Computed values

| Crystal | System | Theory | Remark | Result |
|---|---|---|---|---|
| hydroxylated α-Al2O3(0001) (15.3 bridging OH/nm²) | C atom (in a molecule with no bond to the surface; bonded to 2 H, N and C) of intact adsorbed (3-aminopropyl)triethoxysilane, coverage 0.73 per nm² | r2SCAN+rVV10 | - | shortest C-H bond distance 1.09 Å; distance from C to its farthest bonded H neighbor 1.10 Å; C–N bond length 1.46 Å; d_C-C 1.53 Å; Δz above the uppermost heavy atom of the adsorbate-free surface 3.9 Å |
| clean (110) surface of tantalum | C atom (in C3H9Si; bonded to 3 H and Si, and to Ta of the surface; one of 2 alike) of reacted SiMe3Cl (split into C3H9Si (on Ta) and Cl (on Ta)), coverage 0.81 per nm² | r2SCAN+rVV10 | other products may be lower | shortest C-H bond distance 1.09 Å; distance from C to its farthest bonded H neighbor 1.12 Å; C–Si bond length 1.93 Å; C–Ta bond length to the surface 2.67 Å; Δz above the uppermost heavy atom of the adsorbate-free surface 2.8 Å |
| clean GaN(10-10) slab | C atom (bonded to 3 H and C; one of 3 alike) of intact adsorbed AlEt3, coverage 1.01 per nm² | r2SCAN+rVV10 | at best metastable, as a reacted form is lower | shortest C-H bond distance 1.09 Å; distance from C to its farthest bonded H neighbor 1.10 Å; d_C-C 1.54 Å; Δz above the uppermost heavy atom of the adsorbate-free surface 2.3 Å |
| HfO2(-111) (monoclinic, clean surface) | C atom (bonded to 3 H and N; C-N 1.46 Å) of intact adsorbed Zr(NMe2)4, coverage 0.76 per nm² | r2SCAN+rVV10 | - | shortest C-H bond distance 1.10 Å; distance from C to its farthest bonded H neighbor 1.11 Å; Δz above the uppermost heavy atom of the adsorbate-free surface 1.2 Å |